| compound | symmetry | system | functional | remark | result |
|---|---|---|---|---|---|
| amorphous In-Ga-Zn oxide (In:Ga:Zn = 4:1:1) | - | O atom (neighbours In at 2.02 Å (which has 5 O), In at 2.13 Å (5 O), In at 2.15 Å (5 O); 3.08 Å from the defect) at interstitial H (charge -1; as H on metal; nearest metals Zn at 1.8 Å, In at 1.8 Å, Zn at 3.2 Å, Ga at 3.4 Å and Ga at 3.7 Å) | r2SCAN meta-GGA | not checked against measurements; a learned potential made the glass; usually not the lowest form at this charge; includes a lasting rearrangement of the glass; without the cell's charged background, about 0.2 eV higher per unit of positive charge; with the core hole its sign may differ | initial-state oxygen 1s core-electron binding energy minus its mean value in the film without defects -0.52 eV; initial-state O 1s core-level shift (CLS) from the same atom's binding energy in the pristine structure 0.29 eV |
| non-crystalline In–Ga–Zn oxide with [In]:[Ga]:[Zn] = 2:3:1 | - | O atom (bonded to 4 In; 2.39 Å from the defect) at interstitial H (charge -1; as H on metal; nearest metals In at 1.9 Å, In at 2.0 Å, Ga at 2.7 Å, In at 3.1 Å and Zn at 3.2 Å) | LAK on r2SCAN geometries | such values missed their lab check; a learned potential made the glass; usually not the lowest form at this charge; includes a lasting rearrangement of the glass | C_Q(¹⁷O) -1.83 MHz |
| alpha-Si3N4 | P31c | interstitial Al | r2SCAN with HSE06 band edges | a lower state may be missing; a charge may not be stable; an unsure finite-size correction; the carriers may be the host's own; the host's gap may be too narrow | (5-/3-) thermodynamic transition level above the valence band edge 5.98 eV; (5-/3-) thermodynamic transition level below the conduction band edge 0.15 eV |
| hexacoordinate site on the (100) face of ScF3 | - | reaction Sc* + 3 F* + pyridine(g) → Sc vacancy + ScF3(py)(g) (py = pyridine) at a top Sc atom (originally bonded to 6 F), cell area 1.62 nm² | RPBE//r2SCAN+rVV10 | not checked against measurements; includes a rearrangement of the surface; the vacancy's form may be peculiar to r2SCAN+rVV10 | energy of the overall reaction per atom removed 2.95 eV |
| Ge(100)-2×1 surface saturated with H–Ge–Ge–SH dimers, all oriented the same way within a row | - | surface S atom (bonded to Ge, and to Hf of the adsorbate; accepting an H bond from S; 0.1 Å below the adsorbate-free surface's top heavy atom) beside the adsorbed product of the step S-H* + Hf(NMe2)4 → S-Hf(NMe2)3* + HNMe2, coverage 0.78 × 10¹⁴ cm⁻² | r2SCAN ΔSCF on r2SCAN+rVV10 geometries | its lab check passed, but had no case like this; the product may have lower forms | BE(S 2p3/2) relative to E_vac of the surface prior to adsorption (single-line experimental calibration) 166.04 eV |
| surface reaction CH3CH2CHC(a) → CH3CHCHC(a) + H(a) on the Si termination of hexagonal MoSi2(10-11) | - | - | RPBE//rev-vdW-DF2 | not checked against measurements | ΔE_rxn (species adsorbed separately) 0.39 eV |
| bare Rh(111) | - | C atom (bonded to H and 2 C, and to Rh of the surface; one of 4 alike) of intact adsorbed CpH, coverage 1.01 per nm² | r2SCAN+rVV10 | - | bond length d(C-H) 1.09 Å; shortest C–C bond 1.46 Å; maximum bond distance r_max(C–C) 1.49 Å; d(C–Rh_surf) 2.13 Å; z − z(top heavy atom of the adsorbate-free surface) 2.1 Å |
| the reaction Hf(MeCp)N* → Hf(MeCp)* + N* on Hf/N-terminated HfN(100) | - | - | RPBE//rev-vdW-DF2 | this method puts whole depositions too far uphill | ΔE_rxn (species adsorbed separately) 2.04 eV |